Computed values

## α-aluminium oxide, Cu(i)-Ca(Al) complex, charge -1, spin 1/2, about C3 symmetry, nucleus: Al with 3 O at 1.78 Å and 1 Cu at 2.14 Å, with the most spin
r2SCAN on HSE06 geometries results
remark: this charge is never the stable one
²⁷Al C_Q: -13.3 MHz
net spin within the atom's Voronoi cell: 0.280 electrons

## w-aluminium nitride, C(N)-Be(Al) complex, charge -1, spin 1/2, about C3v symmetry, nucleus: Al with 3 N at 1.89 to 1.93 Å and 1 C at 1.90 Å, 1.9 Å from the atom with the most spin, mean of 3 alike
DD-PBE0 on HSE06 geometries results
²⁷Al C_Q: -8.88 MHz
net spin within the atom's Voronoi cell: 0.012 electrons